Simulation summary

| crystal | case | functional | remark | intensity-weighted ⟨ν̃_harm⟩ [cm^-1] |
|---|---|---|---|---|
| α-cristobalite SiO2(101) surface with 4.9 single silanol groups per nm² | band of the Si-O stretch of OH bonded to Si (2 modes per cell) at the reacting site before the step Mg-O-H* + Hf(NMe2)4 → Mg-O-Hf(NMe2)3* + HNMe2 (earlier: MgCp2 binds at O-H and loses Cp as CpH, then H2O replaces the grafted group's Cp with OH, releasing CpH), 1.6 nm² cell | rev-vdW-DF2 | such values missed their lab check in r2SCAN+rVV10; other bonds also changed, which the equation doesn't show | 869 |